Simulation summary

1. InAl2N3 (Cm): PBEsol+D3(BJ) electron effective mass 0.23 mₑ
2. Bi2Sb4Se9, sheet: HSE06+D3(BJ) ionization potential (IP) 5.81 eV
3. (10-11) hexagonal-diamond germanium surface, H-terminated 14.0 Å slab: PET-OMAD-S (machine-learned potential) excess energy per unit surface area vs. the bulk and free H2 molecules 0.344 J/m^2
4. MgZnCl4, copper at the zinc position (Cu_Zn) in a sheet, with 25% copper: AM05 ionization potential (IP) 7.19 eV
5. GeBi4Te7 (P-3m1), neutral bismuth-site vacancy (V_Bi) (site 2 of 2), 36 atoms per supercell, pure elements as reference: PET-OMat-S (machine-learned potential) (remark: doubtful: it includes the strain energy of another functional's geometry) E_form 1.83 eV
6. NaLiBa2Pd2H6 (P-3m1): PBE hole eff. mass (directional harmonic avg.) 0.570 mₑ, modulus of rigidity (Hill average) 13.16 GPa, polycrystalline Young's modulus (Hill) 35.24 GPa, highest Γ-point phonon frequency of the simulation cell 1450 cm^-1, energy of mixing ΔE_mix (reference states: NaBaPdH3 and LiBaPdH3, both in space group P63/mmc) -0.073 meV/atom, Poisson's ratio from the Hill-averaged bulk and shear moduli 0.339
7. (101) RbFe2As2 surface (I4/mmm), 7.2-Å-thick slab: PBEsol electron work function 3.79 eV
8. rock-salt thorium mononitride (Fm-3m), chlorine at the nitrogen position (Cl_N), substituted fraction x = 1/16: r²SCAN (remark: doubtful) substitutional energy 1.45 eV
9. (001) WMoC surface (P21/c), 12.1-Å-thick slab: LDA electron work function 4.16 eV
10. Al2AsSb (P1): HSE06 calculated maximum gap around the Fermi energy 1.413 eV, calculated highest occupied to lowest unoccupied eigenvalue gap 1.413 eV
11. beryllium chloride (P-3m1), free-standing 2D crystal, 2L: LDA (VWN) calculated minimum direct band gap 6.109 eV
12. Na2TaNbO6 (R3): PBEsol unit-cell parameter a 5.334 Å, cell parameter along the c axis 15.65 Å